Computed values

Q: What does rev-vdW-DF2 give for the transition state for diffusion of Cl into the Si/Ti-terminated C54-TiSi2(131) surface (axes a < b < c, 1.4 Cl atoms/nm², between its most stable site on the surface and that 2.15 to 4.3 Å deep) (remark: the saddle leads to a state with a displaced host atom)?
A: The maximum host-atom displacement is 1.63 Å and the host strain energy E_strain is 4.34 eV.

Task: estimate the DFT-LDA result for the tetragonal (P42/nmc) phase of ZrO2 doped with Lu on 6.25% of cation sites, with 1.56% of the O sites vacant for charge compensation (clamped to the polar phase's (001) plane at -2% biaxial strain, in its own lowest orientation, one quasi-random Zr30Lu2O63 cell) (remark: not checked against measurements).
Answer: calculated bandgap energy (counting any defect levels) 3.7 eV

Task: estimate the r²SCAN ΔSCF result for an In atom (with a share of the trapped electrons; neighbours O at 2.15, 2.17, 2.29 and 2.44 Å; nearest metal Zn at 2.75 Å; 3.81 Å from the defect) at interstitial H (charge -1; as a hydroxyl; nearest metals Zn at 2.4 Å, Ga at 2.4 Å, Ga at 2.5 Å, Ga at 2.7 Å and In at 2.9 Å) in a-InGaZnO (In:Ga:Zn = 3:2:1) (remark: not checked against measurements; a learned potential made the glass; metals trap two of the electrons, and in HSE06 such forms are almost never as stable as charge +1; includes a lasting rearrangement of the glass; without the cell's charged background, about 0.2 eV higher per unit of positive charge).
Answer: core-electron binding energy shift ΔCEBE of In 3d from the In mean in the defect-free film -0.01 eV

Task: estimate the DFT-LDA result for wurtzite ZnS doped with 16.7% Mg on the cation sites (stress-free, one quasi-random Zn40Mg8S48 cell, single domain) (remark: not checked against measurements).
Answer: elastic constant C11 126 GPa, elastic constant C12 63 GPa, elastic constant C13 51 GPa, elastic constant C33 146 GPa and elastic constant C44 27 GPa

Q: What does r²SCAN with half a core hole give for an O atom (neighbours Zn at 1.88 Å (which has 4 O), Zn at 1.94 Å (4 O), Zn at 2.02 Å (4 O), In at 2.15 Å (6 O)) in amorphous In-Zn oxide (In:Zn = 1:5) (defect-free, quenched sample 4, 1 eV broadening, energy scale calibrated to ZnO's measured peak) (remark: not checked against measurements; a learned potential made the glass)?
A: The σ_peak (O K-edge absorption, 1st of 2 peaks) is 0.78 Mb and the absolute height of the 2nd of 2 peaks in the oxygen K-edge absorption spectrum is 1.43 Mb.

Q: What does r2SCAN meta-GGA give for an extra Ir atom in amorphous Si4O5N2 (charge 0, mean over cells' lowest sites) (remark: not checked against measurements; a learned potential made the glass)?
A: The solution energy with bulk iridium as the reference state is 2.43 eV and the dissolution energy with respect to a free Ir atom is -4.67 eV.

Task: estimate the LDA on r²SCAN+rVV10 geometries result for the Ir(110)/ZrO2(100)/Ir(110) heterostructure in short circuit with ZrO2 in the P42/nmc phase (8 cation planes thick, clamped to the polar phase's lattice, pseudocubic indices, fourfold axis in the plane along the polar phase's long axis, fcc Ir strained to fit the film, abrupt single-domain model) (remark: not checked against measurements).
Answer: absolute value of the out-of-plane field Ez in the film 0.4 MV/cm

Q: What does PBEsol on r²SCAN geometries give for interstitial Li in Ti (P63/mmc) (remark: not checked against measurements)?
A: The E_sol(Li) vs. bulk Li is 2.70 eV.

Q: What does HSE06 hybrid DFT give for Pt_P in free-standing monolayer phosphorene (remark: the same atoms are lower as another defect; such sites, shapes and spins missed their lab check)?
A: The overall spin moment when the charge is -1 is 0.0 μ_B, the dNN(Pt–P), q = -1 is 2.31 Å and the q_Bader(Pt), charge state -1 is -0.30 e.

Q: What does RPBE give for Mo at the Σ = 9 (221)[1-10] symmetric tilt grain boundary in fcc Ir (1.13 solute atoms per nm²) (remark: the same calculation in r2SCAN missed its lab check)?
A: The minimum segregation energy over all sites, relative to the most stable bulk Ir site (negative if bound) is -0.18 eV.

Task: estimate the DD-r²SCAN result for silver substituting for hafnium in hafnium zirconium oxide (HfZrO4) (Pc) (net spin 0 μB at charge -1 and 1 μB at charge -2) (remark: such values missed their lab check).
Answer: Franck–Condon shift dFC in charge state -1, from the geometry of charge state -2 1.02 eV, Huang–Rhys factor on the q = -1 potential energy surface, starting from the q = -2 structure 21, effective phonon frequency ħΩ for charge state -1 in the -1/-2 configuration coordinate diagram 42 meV, Franck–Condon shift dFC in charge state -2, from the geometry of charge state -1 1.17 eV, Huang–Rhys factor on the q = -2 potential energy surface, starting from the q = -1 structure 25 and effective phonon frequency ħΩ for charge state -2 in the -1/-2 configuration coordinate diagram 42 meV

Task: estimate the ωB97M-V/SMD//B3LYP-D4 result for the second intermediate in the aqueous cleavage of the Si-N bond of Si(NHSiH3)F2-NHSiH3 (a cluster model of silicon nitride) by OH⁻ with N(CH3)4⁺ (3 further explicit waters, etchant at 1 mol/L, its parts already together, associative path; at this point: adduct).
Answer: WBI(Si–N_leaving) 0.40, intrinsic atomic orbital partial charge on the central silicon atom 1.88 e, leaving N atom charge (IAO) -0.95 e and Wiberg bond index of the newly formed Si–O bond 0.79

Q: What does binary-encounter-Bethe (BEB) theory on G0W0 levels//ωB97X-D3(BJ) give for gaseous ScCl3(OH2) (name: aquatrichloroscandium) (remark: not checked against measurements)?
A: The Maxwellian electron-impact ionization rate coefficient at Te = 2 eV is 3.4e-16 m³/s, the Maxwellian electron-impact ionization rate coefficient at Te = 3 eV is 3.3e-15 m³/s, the Maxwellian electron-impact ionization rate coefficient at Te = 5 eV is 2.3e-14 m³/s and the Maxwellian electron-impact ionization rate coefficient at Te = 10 eV is 1.2e-13 m³/s.

Task: estimate the LAK on r²SCAN geometries result for a Zn atom (bonded to 4 O; 2.68 Å from the defect) at an O vacancy with one H 2.1 Å away (charge -1; as H on metal; the missing O was bonded to 2 In and 2 Zn; the metals nearest to the vacant site are In at 1.4 Å, Zn at 2.2 Å, Zn at 2.6 Å, Zn at 2.7 Å and In at 2.7 Å) in a-InGaZnO (In:Ga:Zn = 5:1:6) (remark: such values missed their lab check; a learned potential made the glass; the structure isn't a minimum in HSE06; it may ionize in a larger cell; metals trap two of the electrons, and in HSE06 such forms are almost never as stable as charge +1; the sign means little, as η is near 1).
Answer: ⁶⁷Zn quadrupole coupling constant (C_Q) 13.0 MHz

Task: estimate the rev-vdW-DF2 result for the reaction H2O* → OH* + H* on Mo(110) precovered with 1.7 C6H6 per nm² (1.75 nm² cell).
Answer: dTS(O-H), breaking bond 1.18 Å, ν‡ (magnitude of the imaginary frequency, fixed slab) 1022 1/cm, net Bader charge of the adsorbate at the transition state -0.39 e and ΔE_ZPE‡ for the forward reaction -0.18 eV

Q: What does r²SCAN on HSE06 geometries give for rhenium substituting for silicon in beta-Si3N4 (charge +2, spin 1/2, about Cs symmetry)?
A: The total net spin on nitrogen atoms is 0.28 electrons, the total net spin on rhenium atoms is 0.64 electrons and the total net spin on silicon atoms is 0.07 electrons.